| Formula | Case | Functional | Remark | Result |
|---|---|---|---|---|
| m-HfO₂ (-111) slab in vacuum (P21/c, 6 cation layers) | bare, doped with 1 La for Hf and 1 interstitial H per 44 Å² cell, dopants in the middle layers | r2SCAN+rVV10 | not checked against measurements | solution energy (taking up hexagonal La2O3 and H2O and giving off monoclinic HfO2) 0.984 eV per La; magnitude of the change on doping in the vacuum-level step 0.63 eV |
| gas-phase reaction Hf(CH3O)(MeCp)2(CH3) + Si(NH2)4 → Hf(NHSi(NH2)3)(MeCp)2(CH3) + CH3OH | second reactant: a molecular model of an amino group; surface modeled: silicon nitride | ωB97X-D3(BJ) | - | Hf-N distance (new bond in the first product) 2.07 Å; Hf-N Mayer bond order (new bond in the first product) 1.06; Hirshfeld charge on the Hf in the first product 0.55 e; H-O distance (new bond in the second product) 0.96 Å; H-O Mayer bond order (new bond in the second product) 0.98 |